Calculations on an O atom (neighbours Ga at 1.91 Å (which has 4 O), In at 1.99 Å (4 O), In at 2.04 Å (5 O); 2.8 Å from the defect) at an O vacancy holding one H (charge +1; as H on metal; the missing O was bonded to 2 In and 1 Ga; nearest metals Ga at 1.8 Å, In at 2.3 Å, In at 2.7 Å, Zn at 3.2 Å and In at 3.5 Å) in a-InGaZnO₄ at a low density of 4.75 g/cm³ with r2SCAN (remark: such values missed their lab check; a learned potential made the glass) yield a NQCC C_Q for ¹⁷O of 5.29 MHz and an EFG tensor asymmetry of 0.35.